We ran HSE06 on the Zr_In defect in φ-AgIn2 [I4/mcm] (1 in every 16 substituted) (remark: doubtful: it includes the strain energy of another functional's geometry) and found that its substitution energy is 0.2 eV.
We ran HSE06 on the (001) surface of Hf2CuGe2 [C2/m] (8.6 Å film) and found that its calculated energy band gap is 0.0 eV.
We ran PBEsol on a (100) film of SrIn2Bi (about 10 Å thick (on the ordered crystal's own axes), with Al for the outermost In) and found that its work function is 4.0 eV.
When BaO6Br2 (110) [C2/c] (12.3 Å thick film) is calculated with HSEsol, the VBM depth below vacuum is 7.7 eV.
When MgZn3S2Te2 [Pm] is calculated with r²SCAN, the average volume per atom is 25 Å³ per atom.
We ran LDA on a neutral Se vacancy in Au3VSe4 [P-43m] (32-atom cell, from the pure elements) (remark: doubtful: it includes the strain energy of another functional's geometry) and found that its formation energy E_f is 1.2 eV.
We ran AM05 on Zn2SiF8 (100) [C2/m] (8.7 Å thick film) and found that its VBM depth below vacuum is 7.9 eV.
We ran SOGGA on KMg2Cd2As3 [R-3m] (remark: doubtful: it includes the strain energy of another functional's geometry) and found that its E_f is -0.4 eV per atom.